Calculated properties

Ti2S in Pnnm; DFT-r2SCAN; calculated energy gap: 0.00 eV [experiment: band gap = 0 eV (metallic, no gap)]
neodymium aluminum germanide (NdAl₂Ge₂) in P-3m1; vdW-DF-cx (remark: 4f levels left out); calculated energy gap: 0.00 eV
tetragonal In<sub>2</sub>AgPSe<sub>2</sub> in No. 119; DFT-HSE06; calculated energy gap: 0.86 eV
trigonal In<sub>2</sub>Te in No. 164; DFT-r2SCAN; calculated energy gap: 0.00 eV
trigonal LuLiTeS in No. 156; r²SCAN+rVV10; calculated energy gap: 2.01 eV
HoBiS3 in Pnma; DFT-r2SCAN (remark: 4f levels left out); calculated energy gap: 1.92 eV
trigonal Cr<sub>2</sub>Sc<sub>4</sub>O<sub>9</sub> in No. 165; DFT-r2SCAN; calculated energy gap: 2.93 eV
monoclinic CdAg<sub>2</sub>SiTeSe<sub>3</sub> in No. 8; DFT-HSE06; calculated energy gap: 1.18 eV
Al5O6(BO3) in Cmc21; DD-RSH-CAM; calculated energy gap: 9.43 eV
Bi2TeS2 in R3m, start: r²SCAN; GW (G₀W₀@r²SCAN); calculated energy gap: 1.17 eV
CdZnPb2As4 in I-4; DFT-HSE06; calculated energy gap: 0.00 eV
tetragonal Y<sub>5</sub>Te<sub>4</sub>I in No. 87; DFT-HSE06; calculated energy gap: 0.00 eV
tetragonal Au<sub>2</sub>BeGeSe<sub>4</sub> in No. 82; DFT-HSE06; calculated energy gap: 0.59 eV
orthorhombic Ta<sub>3</sub>Zr<sub>5</sub>Ra<sub>3</sub>LiO<sub>21</sub> in No. 36; TASK; calculated energy gap: 4.29 eV
tetragonal ZnMn<sub>6</sub>GeN<sub>2</sub> in No. 123; DFT-r2SCAN; calculated energy gap: 0.00 eV
defect chalcopyrite ZnGa2S4 in I-4; DD-r²SCANH with spin-orbit coupling; calculated energy gap: 4.20 eV